DFT-PBEsol run on Sn4PbSeTe4 (space group I4/mmm, tetragonal), +2% biaxial strain in the (001) plane finished: strain perpendicular to the (001) plane = -0.187 %
DFT-PBEsol run on PdCs2I6 (space group I4/mmm, tetragonal), -1% biaxial strain in the (001) plane finished: strain perpendicular to the (001) plane = 0.238 %
DFT-PBEsol run on Na2Mg2CS (space group P4mm), -1.5% biaxial strain in the (001) plane finished: strain perpendicular to the (001) plane = 0.963 %
DFT-PBEsol run on WGeSi (space group I4mm, tetragonal), -1% biaxial strain in the (001) plane finished: strain perpendicular to the (001) plane = 0.454 %
PBE+D3(BJ) run on Ge2CO2 (space group I-4m2), +1% biaxial strain in the (001) plane finished: strain perpendicular to the (001) plane = -1.586 %
DFT-PBEsol run on ZrBa2S4 (space group I4/mmm, tetragonal), -1% biaxial strain in the (001) plane finished: strain perpendicular to the (001) plane = 0.543 %
PBE+D3(BJ) run on alpha-SnO (space group P4/nmm), -1.6% biaxial strain in the (001) plane finished: strain perpendicular to the (001) plane = 0.949 %
DFT (LDA) run on GeSc2Se2Te2 (space group Imm2), -3% biaxial strain in the (001) plane finished: strain perpendicular to the (001) plane = 0.663 %
DFT-PBE run on PdHf2H2 (space group I4/mmm, tetragonal), -1.5% biaxial strain in the (001) plane finished: strain perpendicular to the (001) plane = 2.156 %
r²SCAN+D3(BJ) run on CuSn3O4 (space group P4mm), -1.6% biaxial strain in the (001) plane finished: strain perpendicular to the (001) plane = 1.473 %
DFT-PBEsol run on Rh2Ni3Al10 (space group P4/mmm), +3% biaxial strain in the (001) plane finished: strain perpendicular to the (001) plane = -1.316 %
DFT-PBEsol run on Ba3ZrTi2O9 (space group P4/mmm), +1% biaxial strain in the (001) plane finished: strain perpendicular to the (001) plane = -0.589 %